{"formula": "rhombohedral Sr-Ir-Zn compound Sr2IrZn", "sg": "R3m", "case": "(11-20) surface plane, 6.5 Å thick film", "xc": "r2SCAN+SOC", "WF [eV]": 2.89}